Simulation summary

Mg2CuIn8 [P4/mmm], (113) surface by r2SCAN → γ_surf 0.44 J/m2
Mn2Rh3Sb(10-14) [P-3m1] by r2SCAN → γ_surf 1.54 J/m2
LaBi2Cu3O3Se3(201) [Pmmn] by r2SCAN → γ_surf 0.53 J/m2
Tl2WO4 [C2], (001) surface by r2SCAN+rVV10 → γ_surf 0.24 J/m2
LaTaNi2Si2(0001) [P63/mmc], spin-restricted by r2SCAN → γ_surf 1.41 J/m2
Cs4ZnSe3(101) [P21/m] by r2SCAN → γ_surf 0.20 J/m2
Y2(CO3)3 [Amm2], (102) surface by r2SCAN → γ_surf 0.53 J/m2
PbMg8Cd15Zn8O32(110) [C2/m] by r2SCAN → γ_surf 0.65 J/m2